DFT results

We ran rev-vdW-DF2 on the reaction 4 MoOCl3(g) + 8 HCOOH(g) → Mo(s) + 3 MoCl4(g) + 8 CO2(g) + 4 H2(g) + 4 H2O(g) (remark: this method missed its lab check, putting depositions too far uphill) and found that its electronic reaction energy is 0.41 eV, its reaction free energy with each gas at 1 bar (200 °C) is -3.86 eV, its reaction free energy with each gas at 1 bar (300 °C) is -4.58 eV and its reaction free energy with each gas at 1 bar (400 °C) is -5.32 eV. We ran rev-vdW-DF2 on Ru(CO)<sub>5</sub>(g) = Ru(s) + 5 CO(g) (remark: this method missed its lab check, putting depositions too far uphill) and found that its electronic reaction energy is 3.42 eV, its reaction free energy with each gas at 1 bar (200 °C) is 0.50 eV, its reaction free energy with each gas at 1 bar (300 °C) is -0.06 eV and its reaction free energy with each gas at 1 bar (400 °C) is -0.60 eV.